Within r2SCAN+rVV10, B4 SrO with 1 Be_Sr per 16 f.u. (stress-free) (remark: not checked against measurements; the wurtzite cell's phonons weren't tested) is found to have a polymorph energy relative to rock salt of 196.7 meV per formula unit.